Calculated properties

a mean-field microkinetic model on optB88-vdW//rev-vdW-DF2 (worse than guessing on published processes) gives tungsten thermal ALD on the W(110) surface by alternating WF6 and HCHO pulses (doses: 10 Pa for 2 s then 100 Pa for 10 s, with 5 s purges) (remark: this model missed its lab check; saturation is unsure, as dense layers rebuild the surface; no growth of W, with solid C favoured; that may be false, as this functional puts deposition too far uphill) a net W loading per cycle at T = 100 °C of 0.00 atoms/nm², a net W loading per cycle at T = 200 °C of 0.00 atoms/nm², a net W loading per cycle at T = 300 °C of 0.00 atoms/nm² and a net W loading per cycle at T = 400 °C of 0.00 atoms/nm².